First-principles data

| Compound | Symmetry | System | experimental value | Theory | Result |
|---|---|---|---|---|---|
| alpha-cristobalite SiO2 | P41212 | (1 0 1) surface, 4.1-Å-thick slab | SiO2 (phase not stated): mean surface energy = 0.287 J/m² | r2SCAN+D4 | surface energy 0.69 J/m² |
| Mn2Ga2Si | - | (0001)-oriented film, slab thickness of about 10 Å, indexed in the ordered cell, Ga atoms nearest the surface replaced with Al | - | LDA | D(E) averaged from about 0.2 eV below to about 0.2 eV above EF 0.593 states/eV per atom; spin polarisation near the Fermi level 21.26 %; largest atomic spin magnetic moment 3.088 μ_B |
| HfWRuC | P-6m2 | neutral missing carbon atom, 32-atom supercell | - | r²SCAN | D(E) averaged from about 0.4 eV below to about 0.4 eV above EF 0.568 states/eV per atom |
| Hf3N2 | R-3c | (10-11) surface, 9.1 Å film | - | MS-PBEl | D(E) averaged from about 0.2 eV below to about 0.2 eV above EF 0.511 states/eV per atom |
| β-ZrMo2O8 | - | substitutional tungsten impurity at the molybdenum site, 1 in every 8 substituted | - | r²SCAN | cell length a 11.51 angstrom; lattice constant b 7.899 angstrom; c-axis lattice parameter 7.480 angstrom; average distance from the dopant site to its 5 nearest neighbors 1.876 angstrom; volume change per atom -0.070 % |
| ordered ZnSn0.5Ge0.5As2 | I-4 | substitutional silicon impurity at the tin site, 1 in every 5 substituted | - | r²SCAN | substitution energy E_sub -0.03 eV |
| L12 TaRh3 | Pm-3m | Sb substituting for Rh, 1 in 24 | - | GGA-PBEsol | substitution energy E_sub 0.59 eV |
| ordered Ag2Cu2TiSe0.5S3.5 | C2 | closely spaced impurity pair | - | GGA-PBEsol | theoretical widest gap in the density of states around EF 1.423 eV; theoretical HOMO-LUMO energy gap ΔEHL 1.423 eV |